Computed values

With HSE06 hybrid DFT, we obtain for interstitial hydrogen near the 4H-SiC(11̄00)/SiO₂ interface (1.8 Å into the amorphous SiO2 from interface 2, bonded to 1 O at charge +1, bonded to 1 O at charge -1) (remark: one site in one model; shallow levels aren't counted; involves a charge that breaks a bond of the interface's own; the H stays a proton, with its electrons on the stack's own atoms) a stable charge with the Fermi level at the VBM of 4H-SiC of 1 e and a stable charge with the Fermi level at the CBM of 4H-SiC of -1 e.